Computed values

monoclinic TlAsO₂ [Cc]
functional: rev-vdW-DF2
magnetization M: 0.00 μB per atom